Within HSE06 on r2SCAN+rVV10 geometries, polar o-Hf0.5Zr0.5O2 with 6.25% of the cations replaced by Ce ((111) film with ε_xx = ε_yy = +3% in the film plane, one Hf15Zr15Ce2O64 SQS supercell, all polar units switched together via the tetragonal phase) (remark: the tetragonal structure is no minimum here, so the path may pass by others) is found to have a calculated band gap (at the transition state) of 3.83 eV.